DFT results

bare Cu(111), reaction AlEt3 → AlEt2* + Et* (AlEt3 = triethylaluminium), 0.88 nm² cell | optB88-vdW//r²SCAN+rVV10 (remark: r2SCAN+rVV10 missed its lab check on barriers; crowded by its periodic images) | E<sub>TS</sub> − E<sub>IS</sub>, with the adsorbed state as initial state (IS): 0.19 eV | saddle-point energy relative to the isolated reactants: -0.91 eV
Mo native oxide, modeled as a-MoO<sub>3</sub> with 4.1 OH/nm², reaction O-H* + MoO2Cl2 → O-MoO2Cl* + HCl at a full inhibitor layer of aniline (bound by aniline + OH* → C6H6N* + H2O; 2.7 per nm²), less one molecule per cell,, slab cell with a surface area of 1.46 nm² | HSE06-D3(BJ)//r²SCAN+rVV10 (remark: not checked against measurements; a structure isn't fully relaxed; from a constrained structure, not a true saddle; one patch of a glass that a learned potential made) | E<sub>TS</sub> − E<sub>IS</sub>, with the adsorbed state as initial state (IS): 1.12 eV
a-SiO<sub>2</sub> slab with 4.1 surface OH per nm², reaction O-H* + CoCp(CO)2 → O-Co(CO)2* + CpH (CoCp(CO)2 = dicarbonyl(cyclopentadienyl)cobalt), slab cell with a surface area of 1.45 nm² | optB88-vdW//r²SCAN+rVV10 (remark: r2SCAN+rVV10 missed its lab check on barriers; a lower path may exist; one patch of a glass that a learned potential made; other bonds change too; the slab has a lower form) | E<sub>TS</sub> − E<sub>IS</sub>, with the adsorbed state as initial state (IS): 1.92 eV | saddle-point energy relative to the isolated reactants: 0.80 eV
hydroxylated monoclinic ZrO<sub>2</sub>(-111) surface with a bridging OH density of 4.5 nm⁻², reaction O-Hf(NEtMe)3* + H2O → O-Hf(NEtMe)2(OH)* + HNEtMe (co-reactant's ligand exchange; following O-H* + Hf(NEtMe)4 → O-Hf(NEtMe)3* + HNEtMe; the grafted Hf is bonded to two O of the surface), lateral cell area of 1.33 nm² | HSE06-D3(BJ)//r²SCAN+rVV10 (remark: r2SCAN+rVV10 missed its lab check on barriers; a higher saddle may lie on the way; the barrier may be largely the molecule's release from another site) | surface reaction barrier from the adsorbed reactant, E<sub>act</sub>: 1.15 eV | energy of the transition state above the separated reactants: -0.07 eV | barrier for the back reaction of the adsorbed products: 0.66 eV
clean tungsten (110) surface, reaction C2H5O* → C2H4 + OH* at a full inhibitor layer of ethanol (bound by EtOH → C2H5O* + ½ H2; 6.7 per nm²), slab cell with a surface area of 1.48 nm² | optB88-vdW//r²SCAN+rVV10 (remark: r2SCAN+rVV10 missed its lab check on layers' densities and losses) | activation energy barrier: 0.97 eV | largest E<sub>a</sub> from a path minimum: 1.77 eV | energy change of reaction, with the products still adsorbed: 0.55 eV | reaction energy with products at infinite separation: 0.83 eV | energy cost of desorbing the volatile by-product: 0.28 eV
clean ruthenium (0001) surface, reaction BuCHCH2 → C6H11* + H* (by C-H scission; BuCHCH2 = 1-hexene), slab cell with a surface area of 1.01 nm² | RPBE//r²SCAN+rVV10 (remark: r2SCAN+rVV10 missed its lab check on barriers) | E<sub>TS</sub> − E<sub>IS</sub>, with the adsorbed state as initial state (IS): 0.28 eV | saddle-point energy relative to the isolated reactants: 0.23 eV
a-HfO<sub>2</sub> slab with 6.7 surface OH per nm², reaction Hf(NEtMe)4 → HfC12H32N4(H)* (in which the surface's O-H bond parts, with what it took from the surface in brackets; Hf(NEtMe)4 = tetrakis(ethylmethylamido)hafnium) at a full inhibitor layer of trimethoxy(propyl)silane (bound by Si(nPr)(OMe)3 + H* → SiC5H13O2* + CH4O; 2.5 per nm²), less one molecule per cell,, slab cell with a surface area of 1.19 nm² | rev-vdW-DF2//r²SCAN+rVV10 (remark: not checked against measurements; crowded by its periodic images; one patch of a glass that a learned potential made) | E<sub>TS</sub> − E<sub>IS</sub>, with the adsorbed state as initial state (IS): 0.58 eV
(100) surface of Si<sub>0.5</sub>Ge<sub>0.5</sub> in the 2×1 reconstruction with one Cl at each end of every dimer, etch step (*Ge)2SiCl2 + HCl(g) → (*Ge)SiCl3 + *GeH (HCl breaking the Si-Ge back bond; once the site has reacted with 1 HCl), fourfold-coordinated Si, initially 2.05/2.07 Å from its Cl neighbors and 2.40/2.41 Å from its Ge neighbors, 2.41 Å bond dissociates, 1.22 nm² simulation cell | HSE06-D3(BJ)//r²SCAN+rVV10 with a ωB97M-V cluster correction (remark: r2SCAN+rVV10 missed its lab check on barriers; includes the strain of a crowded layer; one random arrangement of the alloy) | E(TS) − E(adsorbed reactants): 1.98 eV | ΔE<sub>TS</sub> vs. isolated reactants: 1.81 eV | overall reaction barrier, taken as the greatest climb from any state to one after it: 1.98 eV
Si(111), with one H on each top Si atom, etch step (*Si)GeH(OH)2 + HCl(g) → *SiH + GeHCl(OH)2(g) (HCl breaking the last Ge-Si back bond), 1.15 nm² cell | HSE06-D3(BJ)//r²SCAN+rVV10 with a ωB97M-V cluster correction (remark: r2SCAN+rVV10 missed its lab check on barriers) | E(TS) − E(adsorbed reactants): 1.79 eV | ΔE<sub>TS</sub> vs. isolated reactants: 1.47 eV | transition-state energy relative to the adsorbed products: 2.00 eV
otherwise hydrogen-covered germanium (110) surface, reaction SbH3(g) → SbH2* + H* (dissociative adsorption) at two bonded surface atoms (bare Ge and bare Ge), lateral cell area of 1.36 nm² | HSE06-D3(BJ)//r²SCAN+rVV10 with a ωB97M-V cluster correction (remark: r2SCAN+rVV10 missed its lab check on barriers) | surface reaction barrier from the adsorbed reactant, E<sub>act</sub>: 0.88 eV | energy of the transition state above the separated reactants: 0.07 eV | reverse barrier height E<sub>b</sub>,rev: 2.29 eV
a-Na<sub>2</sub>Si<sub>2</sub>O<sub>5</sub>, reaction Na-O + H2O → Na-OH + H-O of one molecule with one Na-O bond, at a representative 2.23 Å Na–O bond, with the attacked Na coordinated by 5 O, and the leaving O by 1 Si and 3 Na at 97°, 97° and 134° to that bond | r²SCAN+rVV10 (remark: barely checked against measurements; a learned potential made the glass; other bonds change too; probably about 0.2 eV too low, to judge by coupled cluster on molecules; the search is unsure in glasses with a metal; includes the molecule's move from another atom, where it may react more easily; the attacked bond doesn't fully break) | reaction barrier measured from the molecule's most stable state beside the bond: 1.64 eV
amorphous Si2N2O with 1.7 NH2, 3.4 OH and 3.4 NH per nm², reaction N-H* + GeCl4 → N-GeCl3* + HCl, 1.18 nm² cell | optB88-vdW//r²SCAN+rVV10 (remark: r2SCAN+rVV10 missed its lab check on barriers; includes a surface proton's move; its edge-sharing tetrahedra may be unusually reactive; one patch of a glass that a learned potential made; the slab has a lower form) | E<sub>TS</sub> − E<sub>IS</sub>, with the adsorbed state as initial state (IS): 0.71 eV
amorphous Al<sub>2</sub>O<sub>3</sub> with 7.2×10¹⁴ F atoms/cm², ligand transfer F* + TiCl4 → Cl* + TiFCl3, which hands Cl to a top Al atom (originally bonded to 2 O and 2 F), A = 1.11 nm² per surface cell | RPBE//r²SCAN+rVV10 (remark: r2SCAN+rVV10 missed its lab check on barriers; a higher saddle may lie on the way; a lower path may exist; much of the barrier may be the way back from a partly reacted state; one patch of a glass that a learned potential made; the surface is metastable, as it has a lower form; this method's largest rise lies between other states) | forward activation barrier starting from the adsorbed reactant: 0.17 eV | ΔE<sub>TS</sub> (relative to the separated reactants): 0.65 eV | E<sub>TS</sub> − E<sub>products</sub>(ads): 0.46 eV | largest cumulative energy rise from any state to a later one on the reaction and desorption pathway: 0.72 eV
amorphous Si3N4 with 4.3 NH2 and 4.3 NH per nm², reaction [C2H3O2]* + MoO2(acac)2 → acac* + [C2H3O2]MoO2(acac) (MoO2(acac)2 = bis(acetylacetonato)dioxomolybdenum) at a full inhibitor layer of acetic acid (bound by AcOH + NH2* → C2H3O2* + NH3; 4.3 per nm²), less one molecule per cell,, 1.16 nm² cell | HSE06-D3(BJ)//r²SCAN+rVV10 (remark: not checked against measurements; a higher saddle may lie on the way; a structure isn't fully relaxed; crowded by its periodic images; from a constrained structure, not a true saddle; its edge-sharing tetrahedra may be unusually reactive; one patch of a glass that a learned potential made; the slab has a lower form) | E<sub>TS</sub> − E<sub>IS</sub>, with the adsorbed state as initial state (IS): 3.69 eV
clean molybdenum (110) surface, reaction SiPh(OMe)3 → SiPh(OMe)2* + OMe* (SiPh(OMe)3 = trimethoxy(phenyl)silane), slab cell with a surface area of 1.12 nm² | optB88-vdW//r²SCAN+rVV10 (remark: r2SCAN+rVV10 missed its lab check on barriers; crowded by its periodic images) | E<sub>TS</sub> − E<sub>IS</sub>, with the adsorbed state as initial state (IS): 0.51 eV | saddle-point energy relative to the isolated reactants: -3.30 eV
bare RuAl(110), etch step XeF2(g) → F (on 2 Al) + XeF (on 1 Ru) (XeF2 breaking its Xe-F bond), 1.00 nm² cell | r²SCAN+rVV10 (remark: not checked against measurements; no saddle was found; r2SCAN+rVV10's magnetism here may be an artefact) | E<sub>TS</sub> − E<sub>IS</sub>: 0.00 eV
TiN(100) (clean surface), reaction BuCCH → C6H10* (in which its C bonds to the surface's N; BuCCH = 1-hexyne), slab cell with a surface area of 1.16 nm² | r²SCAN+rVV10 (remark: this method missed its lab check on barriers) | E<sub>TS</sub> − E<sub>IS</sub>, with the adsorbed state as initial state (IS): 0.94 eV | saddle-point energy relative to the isolated reactants: -0.24 eV
otherwise clean Si0.75Ge0.25(001)-2×1, strained to the lattice of Si (−1.0%), reaction H* + H* → H2(g) (recombinative desorption) at neighbouring atoms of two dimers in one row (Ge-H and Ge-H), 2.36 nm² cell | r²SCAN+rVV10 (remark: this method missed its lab check on barriers; one random arrangement of the alloy) | reaction barrier: 1.44 eV | barrier for the back reaction of the adsorbed products: 0.49 eV
amorphous AlF3, ligand transfer F* + Si(CH3)4 → CH3* + SiF(CH3)3, which hands CH3 to a top Al atom (originally bonded to 5 F), 1.39 nm² cell | r²SCAN+rVV10 (remark: this method missed its lab check on barriers; a lower path may exist; one site of one small amorphous model) | forward activation barrier starting from the adsorbed reactant: 1.95 eV | ΔE<sub>TS</sub> (relative to the separated reactants): 1.25 eV | E<sub>TS</sub> − E<sub>products</sub>(ads): 1.34 eV
hydroxylated wurtzite ZnO(0001) surface with a bridging OH density of 5.6 nm⁻², reaction O-H* + AlCl3 → O-AlCl2* + HCl (first ligand exchange), lateral cell area of 1.08 nm² | RPBE//r²SCAN+rVV10 (remark: r2SCAN+rVV10 missed its lab check on barriers; the polar slab has an unscreened field) | energy barrier measured from an intermediate: 2.08 eV | energy of the transition state above the separated reactants: -0.81 eV | barrier for the back reaction out of an intermediate: 1.55 eV
Cu<sub>2</sub>O(100) with 5.6×10¹⁴ cm⁻² bridging OH (copper native oxide model), reaction CoCp(CO)2 → C7H4CoO2* + H* (by C-H scission; CoCp(CO)2 = dicarbonyl(cyclopentadienyl)cobalt), slab cell with a surface area of 1.43 nm² | HSE06-D3(BJ)//r²SCAN+rVV10 (remark: r2SCAN+rVV10 missed its lab check on barriers) | E<sub>TS</sub> − E<sub>IS</sub>, with the adsorbed state as initial state (IS): 1.39 eV | saddle-point energy relative to the isolated reactants: 0.53 eV